Calculated properties

[r2SCAN] BaFeIrP2 (I-4m2): net magnetic moment = 0.0 μB per atom
[r2SCAN] LiCa2Rh2 (Immm): net magnetic moment = 0.0 μB per atom
[r2SCAN] Mg2Co3Ga (P63/mmc): net magnetic moment = 0.7 μB per atom
[r2SCAN] Bi5Ir2O12 (C2/m): net magnetic moment = 0.0 μB per atom
[r2SCAN] La6AsO12 (R-3): net magnetic moment = 0.1 μB per atom
[r2SCAN] CoRhPd (P3m1): net magnetic moment = 1.1 μB per atom
[r2SCAN] potassium tetrafluorocuprate(II) (Cmce): net magnetic moment = 0.1 μB per atom
[r2SCAN] Fe7Al (I4/mmm): net magnetic moment = 2.2 μB per atom
[r2SCAN] LiBa2Cu3O6 (Fmmm): net magnetic moment = 0.0 μB per atom
[r2SCAN] Co6Ni5Ir (Cmmm): net magnetic moment = 1.3 μB per atom
[r2SCAN] LiMnIO6 (P312): net magnetic moment = 0.0 μB per atom
[r2SCAN] Sc2FeRh9 (P4/mmm): net magnetic moment = 0.4 μB per atom